Computed values

Calculations on rhombohedral Al5P2As3 (#160) (ε_biax = -1% in the (0001) plane) with PET-OMat-S (machine-learned potential) yield a total energy per atom referenced to zero strain of 2.379 meV per atom and a mean in-plane stress (negative in compression) of -1.700 GPa. Calculations on orthorhombic Si2GeO6 (#21) (ε_biax = +1% in the (001) plane) with rigid-ion Morse (force field) yield a total energy per atom referenced to zero strain of 1.208 meV per atom and a mean in-plane stress (negative in compression) of 1.292 GPa. With GGA-PBE, we obtain for tetragonal InAlSb2 (#115) (+1.6% strain applied along the [001] axis) a total energy per atom referenced to zero strain of 1.244 meV per atom and a uniaxial stress (tension positive) of 0.739 GPa. Calculations on rhombohedral CuHFCl (#160) (ε_biax = +1% in the (0001) plane) with PBE+D3(BJ) yield a total energy per atom referenced to zero strain of 0.983 meV per atom and a mean in-plane stress (negative in compression) of 0.900 GPa. With MACE-MPA-0 (machine-learned potential), we obtain for monoclinic K2PbSiTe4 (#12) (ε_biax = +0.75% in the (001) plane) a total energy per atom referenced to zero strain of 0.559 meV per atom and a mean in-plane stress (negative in compression) of 0.341 GPa. Calculations on monoclinic BaHgPb (#12) (ε_biax = +3% in the (001) plane) with GGA-PBE yield a total energy per atom referenced to zero strain of 10.62 meV per atom and a mean in-plane stress (negative in compression) of 1.520 GPa. Calculations on trigonal TaNbMo2Co8 (#156) (+2% strain applied along the [1-100] axis) with MACE-MPA-0 (machine-learned potential) yield a total energy per atom referenced to zero strain of 3.735 meV per atom and a uniaxial stress (tension positive) of 4.777 GPa. Calculations on tetragonal PtNiCu6 (#123) (ε_biax = +3% in the (001) plane) with EAM (force field) yield a total energy per atom referenced to zero strain of 7.850 meV per atom and a mean in-plane stress (negative in compression) of 3.170 GPa. Calculations on monoclinic Ge5STe4 (#8) (ε_biax = -1.2% in the (001) plane) with PET-OMAD-S (machine-learned potential) yield a total energy per atom referenced to zero strain of 1.367 meV per atom and a mean in-plane stress (negative in compression) of -0.721 GPa. Calculations on A15 V3Ge (+1% strain applied along the [111] axis) with PET-OMAD-S (machine-learned potential) yield a total energy per atom referenced to zero strain of 0.688 meV per atom and a uniaxial stress (tension positive) of 1.706 GPa. Calculations on CsCl-type MgPd (Pm-3m) (+2% uniaxial strain along [001]) with AM05 (remark: doubtful) yield a total energy per atom referenced to zero strain of -1.120 meV per atom. Calculations on rhombohedral MgZnO2 (#166) (ε_biax = +1.5% in the (0001) plane) with GGA-PBEsol yield a total energy per atom referenced to zero strain of 4.600 meV per atom and a mean in-plane stress (negative in compression) of 4.930 GPa. Calculations on trigonal SiSn (#156) (ε_biax = -0.5% in the (0001) plane) with GFN1-xTB (tight binding) yield a total energy per atom referenced to zero strain of 0.408 meV per atom and a mean in-plane stress (negative in compression) of -0.381 GPa. Calculations on W3Re (Pm-3n) (-3% biaxial strain in the (001) plane) with SevenNet-l3i5 (machine-learned potential) yield a total energy per atom referenced to zero strain of 49.36 meV per atom and a mean in-plane stress (negative in compression) of -16.98 GPa. With rigid-ion Morse (force field), we obtain for Sr2ZrSnO6 (I4/m) (-1.6% biaxial strain in the (100) plane) a total energy per atom referenced to zero strain of 7.195 meV per atom and a mean in-plane stress (negative in compression) of -5.378 GPa. Calculations on a sheet of AgBiCl4 (uniaxial ε = +2% along the shortest lattice translation) with GGA-PBE yield a total energy per atom referenced to zero strain of 1.580 meV per atom and a σ_2D (uniaxial, tensile positive) of 0.466 N/m. With revPBE, we obtain for tetragonal HfZrO4 (#115) (+3.6% strain applied along the [001] axis) a total energy per atom referenced to zero strain of 9.242 meV per atom and a uniaxial stress (tension positive) of 6.592 GPa. With GGA-PBEsol, we obtain for H2Mg2SiO5 (Imm2) (+1% biaxial strain in the (001) plane) a total energy per atom referenced to zero strain of 0.879 meV per atom and a mean in-plane stress (negative in compression) of 1.421 GPa. Calculations on In2AsSb (P3m1) (-3% uniaxial strain along [0001]) with PET-OMat-S (machine-learned potential) yield a total energy per atom referenced to zero strain of 7.250 meV per atom and a uniaxial stress (tension positive) of -2.293 GPa. With rigid-ion Morse (force field), we obtain for tetragonal Ba2SnTiO6 (#123) (+4.5% biaxial (001) strain at constant perpendicular cell length) a total energy per atom referenced to zero strain of 52.89 meV per atom and a mean in-plane stress (negative in compression) of 12.41 GPa. Calculations on a sheet of WMoTe4 (biaxial in-plane strain ε = +2.4%) with PET-MAD-S 1.6 (machine-learned potential) yield a total energy per atom referenced to zero strain of 13.49 meV per atom and an average in-plane stress (tensile positive) of 2.451 N/m. Calculations on tetragonal Sr2ZrTiO6 (#87) (+1% strain applied along the [001] axis) with GGA-PBEsol yield a total energy per atom referenced to zero strain of 1.101 meV per atom and a uniaxial stress (tension positive) of 2.758 GPa. With GGA-PBEsol, we obtain for tetragonal TaWC2 (#123) (ε_biax = -1.2% in the (001) plane) (remark: doubtful) a total energy per atom referenced to zero strain of 9.173 meV per atom. With MACE-MPA-0+D3(BJ) (machine-learned potential), we obtain for trigonal ZrTiS4 (#164) (+2.4% biaxial (0001) strain at constant perpendicular cell length) a total energy per atom referenced to zero strain of 12.45 meV per atom and a mean in-plane stress (negative in compression) of 3.814 GPa. Calculations on wurtzite GaN (+2% biaxial (0001) strain at constant perpendicular cell length) with PET-OMat-S (machine-learned potential) yield a total energy per atom referenced to zero strain of 12.44 meV per atom and a mean in-plane stress (negative in compression) of 7.948 GPa. Calculations on triclinic HfTiZr2O8 (#2) (ε_biax = +3% in the (001) plane) with r²SCAN yield a total energy per atom referenced to zero strain of 22.35 meV per atom and a mean in-plane stress (negative in compression) of 9.700 GPa. Calculations on Si2GeSn (P3m1) (+1% biaxial strain in the (0001) plane) with SevenNet-0 (machine-learned potential) yield a total energy per atom referenced to zero strain of 1.616 meV per atom and a mean in-plane stress (negative in compression) of 1.037 GPa. With GGA-PBEsol, we obtain for tetragonal MgHg4Te5 (#119) (+1.5% shear deformation between [110] and [001]) a total energy per atom referenced to zero strain of 0.444 meV per atom and a shear stress component of 0.278 GPa. Calculations on rhombohedral Sc2O3 (#167) (-1% strain applied along the [1-100] axis) with r²SCAN yield a total energy per atom referenced to zero strain of 0.874 meV per atom and a uniaxial stress (tension positive) of -2.399 GPa. With DFT-LDA, we obtain for a sheet of PbO (ε_yy = +6%, other strain components zero, y in-plane and ⊥ shortest lattice vector) a total energy per atom referenced to zero strain of 12.84 meV per atom and a σ_2D (uniaxial, tensile positive) of 1.725 N/m. With GGA-PBEsol, we obtain for CsNbWO6 (Imma) (+4.5% biaxial strain in the (100) plane) a total energy per atom referenced to zero strain of 48.58 meV per atom and a mean in-plane stress (negative in compression) of 10.88 GPa. Calculations on L10 AuAg (#123) (+3% strain applied along the [100] axis) with EAM (force field) yield a total energy per atom referenced to zero strain of 4.352 meV per atom and a uniaxial stress (tension positive) of 2.542 GPa.